crystal; space group; case; theory; remark; result; measured
Pt12Si5(101); I4/m; -; r²SCAN; perhaps lowered by a distortion; E_surf 1.34 J/m^2; -
TiCrIr2B2; P-62m; -; r2SCAN, by a search for non-collinear orders; -; net magnetic moment (non-collinear calculation) 0.00 μB per formula unit; -
Lu6RhBi2; P-62m; -; r²SCAN; -; calculated band gap Eg 0.00 eV; -
NaLaZr2O6; Imm2; -; r2SCAN+rVV10; -; volume 13.4 Å^3/atom; -
spinel zinc thioaluminate; -; -; r2SCAN+rVV10; -; "volumetric mass density 3.30 g/cc; E_hull (compound itself excluded from the hull) -39 meV per atom; crystal binding energy relative to isolated atoms 4.29 eV per atom"; density 3.25 g/cm³ (spinel, experimental density)
Th5Pd2; C2/c; (201) surface; r²SCAN; -; E_surf 1.18 J/m^2; -
In2BAs3O12; P63/m; -; r2SCANh; without LO-TO splitting; highest optical phonon frequency at Γ 1377 cm-1; -
CuGeO3 (copper germanate); P21/c; -; Boltzmann equation in r2SCAN+U; -; "relative contribution of phonon coherences to the lattice thermal conductivity at 300 K (BTE, r2SCAN+U) 4.00 %; mean relative phonon linewidth at 300 K (BTE, r2SCAN+U) 1.20 %"; -
CuHgInTe3; Cm; -; r²SCAN; -; formation energy from the elements -0.31 eV per atom; -
ordered In0.125Ga0.875As(311); F-43m; -; r²SCAN; -; E_surf 0.84 J/m^2; -
Ba7In3O2; I4/mmm; wavelength: 555, thickness: 200; r2SCAN+rVV10, from the optical spectrum; -; intraband plasma frequency 1.69 eV; -
Hf5ZrN6; C2/m; -; r²SCAN; -; "volumetric mass density 12.68 g/cc; E_hull (compound itself excluded from the hull) 40 meV per atom; crystal binding energy relative to isolated atoms 7.46 eV per atom; electronic density of states at the Fermi level N(EF) 0.29 per eV per atom"; -
Y2Cu2Sn; P4/mbm; start: r²SCAN; G0W0 from r2SCAN; -; "G0W0 quasiparticle lifetime of electrons 2 eV above the Fermi level 5.8 fs; mean free path for inelastic scattering of 2 eV electrons at the G0W0 level 1.57 nm; G0W0 hole lifetime at 2 eV 5.5 fs; hot-hole inelastic mean free path λh at 2 eV from one-shot GW 2.6 nm; mean free path for inelastic scattering of 5 eV electrons at the G0W0 level 0.4 nm"; -
YbTl3; Pm-3m; (111) surface; r²SCAN; -; E_surf 0.52 J/m^2; -
InSn2I5; I4/mcm; -; HSE06 with spin-orbit coupling where it matters, at 300 K; -; n-type DOS effective mass md* at the HSE06 level 0.89 m_e; -
Ni3RuSi2; Pmc21; -; r²SCAN; -; B0 234 GPa; -
Hf2ZrSnN; Cmcm; -; the bands' velocities (r2SCAN, with PBEsol's spin-orbit correction); -; r2SCAN plasma energy including any spin-orbit correction 3.33 eV; -
Sc7Ge2Te2; Imm2; -; r²SCAN; -; "largest local moment 0.41 μ_B; volume magnetization μ0M 0.00 T; abs(P(EF)) 0.00 %; ferromagnetic stabilization energy relative to the lowest competing magnetic order -10 meV per magnetic atom"; -
Ho4GaS3; Pm-3m; -; r²SCAN; -; formation energy from the elements -1.92 eV per atom; -
La3Ga5GeO14 (lanthanum gallogermanate); P3; -; r²SCAN; -; "volumetric mass density 5.93 g/cc; E_hull (compound itself excluded from the hull) 0 meV per atom; crystal binding energy relative to isolated atoms 5.67 eV per atom"; -
Ba4SiP4; P-43n; -; HSE06; -; "calculated minimum direct band gap 1.75 eV; calculated SOC-corrected band gap 1.73 eV"; -
Bi2O2Te (bismuth oxytelluride); I4/mmm; -; Meep, on r2SCAN with the gap of HSE06; -; "wire-grid polarizer extinction ratio at 365 nm 45.9 dB; TM transmittance of the wire-grid polarizer at 365 nm 60 %"; -
Y3CuAl3Si2; P-62m; -; r²SCAN; -; volume 19.1 Å^3/atom; -
chalcopyrite magnesium germanium arsenide(001); -; -; r²SCAN; -; E_surf 0.81 J/m^2; -